According to rev-vdW-DF2, SiH2Cl adsorbed on Si-terminated CoSi2(111) precovered with 1.8 PF3 per nm² (1.12 nm² cell) has a shortest bond from adsorbate Si to surface Co of 2.34 Å, a shortest bond from adsorbate Si to surface Si of 2.83 Å, a Si-H bond length within the adsorbate of 1.50 Å and a Si-Cl bond length within the adsorbate of 2.12 Å.
At the rev-vdW-DF2 level, SiH2Cl2* on Co/Si-terminated CoSi(100) precovered with 3.4 CH2CHCH2/nm² (1.17 nm² of surface per periodic cell) (remark: the layer rearranges into a higher form than its reference, and a lower one may exist; an adsorbed state may be short-lived; it may split as it lands) shows a shortest bond from adsorbate Si to surface Co of 2.19 Å, a shortest bond from adsorbate H to surface Co of 1.53 Å, a shortest bond from adsorbate Cl to surface Co of 2.42 Å, a longest Cl-Si bond length within the adsorbate of 2.27 Å and a longest Si-H bond length within the adsorbate of 1.88 Å.